Calculated properties

dinickel silicide (Ni2Si) (space group Pnma, #62), Si-site Rh (RhSi), rich limits from the elemental reference phases or the onset of spontaneous vacancy formation, neglecting secondary compound phases by PBEsol on r²SCAN geometries (remark: not checked against measurements) => Rh impurity formation energy in the Ni-rich limit, referenced to bulk Rh 0.62 eV, Rh impurity formation energy in the Si-rich limit, referenced to bulk Rh 2.50 eV
tungsten disilicide (WSi2) (space group I4/mmm, #139), V_Si–C complex, C with 1 Si and 4 W neighbors, incl. Si vacancy formation, μ_C from CH4 with H2 as product, μ_Si from pure Si by RPBE on rescaled r²SCAN geometries (remark: not checked against measurements; vacancy energies converge slowly with the cell's size in this crystal) => energy of solution ΔE_sol (ZPE not included) 4.97 eV, energy of dissolution (r2SCAN ZPVE included) 4.39 eV
pentatitanium trisilicide (Ti5Si3) (space group P63/mcm, #193), Si-site Zr (ZrSi), rich limits from the elemental reference phases or the onset of spontaneous vacancy formation, neglecting secondary compound phases by RPBE on r²SCAN geometries (remark: not checked against measurements) => Zr impurity formation energy in the Ti-rich limit, referenced to bulk Zr 1.96 eV, Zr impurity formation energy in the Si-rich limit, referenced to bulk Zr 3.96 eV
Mo3Al (space group Pm-3n, #223), Al-site Zn (ZnAl) by RPBE on r²SCAN geometries (remark: not checked against measurements) => defect formation energy of dissolved Zn, chemical potentials fixed by bulk Zn and bulk Al 0.98 eV